r2SCAN predicts that rhombohedral LaRhIr$_2$ intermetallic (R$\bar{3}$m) has a modulus of rigidity (G) of 60.1 GPa, a Young modulus of 163 GPa, a Poisson's ratio ν of 0.36, a ρ$_{calc}$ of 14.2 g/cc, a K of 189 GPa and an A^U of 0.60.

r2SCAN predicts that cubic Y$_{12}$Co$_6$Cu intermetallic (Im$\bar{3}$) has a modulus of rigidity (G) of 24.7 GPa, a Young modulus of 63.7 GPa, a Poisson's ratio ν of 0.29, a ρ$_{calc}$ of 5.48 g/cc, a K of 50.0 GPa and an A^U of 0.11.

r2SCAN predicts that tetragonal Ca$_2$Zn$_7$Ga intermetallic (P$\bar{4}$m2) has a modulus of rigidity (G) of 22.2 GPa, a Young modulus of 59.6 GPa, a Poisson's ratio ν of 0.34, a ρ$_{calc}$ of 5.43 g/cc, a K of 61.4 GPa and an A^U of 1.6.

r2SCAN gives tetragonal Ta$_2$NbAu$_2$ intermetallic (I4/mmm) a modulus of rigidity (G) of 70.6 GPa, a Young modulus of 190 GPa, a Poisson's ratio ν of 0.34, a ρ$_{calc}$ of 16 g/cc, a K of 203 GPa and an A^U of 0.56.

r2SCAN gives hexagonal ZnSc$_3$N$_2$ (zinc scandium nitride) (P6$_3$/mmc) a modulus of rigidity (G) of 63.3 GPa, a Young modulus of 162 GPa, a Poisson's ratio ν of 0.28, a ρ$_{calc}$ of 4.42 g/cc, a K of 124 GPa and an A^U of 1.1.

r2SCAN gives tetragonal TbMn$_2$Si$_2$ (terbium manganese silicide) (I4/mmm) a modulus of rigidity (G) of 73.1 GPa, a Young modulus of 170 GPa, a Poisson's ratio ν of 0.16, a ρ$_{calc}$ of 6.49 g/cc, a K of 83.1 GPa and an A^U of 0.34.

r2SCAN predicts that tetragonal Ta$_4$FeGa intermetallic (P4/mcc) has a modulus of rigidity (G) of 117 GPa, a Young modulus of 294 GPa, a Poisson's ratio ν of 0.26, a ρ$_{calc}$ of 14.4 g/cc, a K of 201 GPa and an A^U of 0.03.

r2SCAN gives monoclinic YMgAg$_4$ intermetallic (C2/m) a modulus of rigidity (G) of 26.8 GPa, a Young modulus of 72.3 GPa, a Poisson's ratio ν of 0.35, a ρ$_{calc}$ of 7.67 g/cc, a K of 77.6 GPa and an A^U of 2.2.